{"formula": "wurtzite AlN", "sg": "P63mc", "case": "W on Al's site, charge +1, spin 1, about C3v symmetry, nucleus: N with 3 Al at 1.90 to 1.92 Å and 1 W at 1.97 Å, 1.97 Å from the atom with the most spin, mean of 3 alike", "xc": "DD-PBE0 on HSE06 geometries", "isotropic part of the nitrogen-14 hyperfine tensor [MHz]": -1.61, "¹⁴N anisotropic hyperfine constant b (A∥ = a + 2b) [MHz]": 1.52, "¹⁴N nuclear quadrupole coupling constant [MHz]": -0.48, "net spin within the atom's Voronoi cell [electrons]": 0.085}